DFT results

We ran HSE on a neutral Nb-on-Sn antisite (site 2 of 2) in NbMoSn2S8 (Pmm2) (24-atom cell) and found that its density of states within about 0.4 eV of the Fermi level is 0.278 states/eV per atom.
When hexagonal CsSmS<sub>2</sub> (P6<sub>3</sub>/mmc, hexagonal) is calculated with TM, the density of states within about 0.4 eV of the Fermi level is 1.000 states/eV per atom, the spin polarisation near the Fermi level is 99.33 % and the largest spin moment on one atom is 5.060 μB.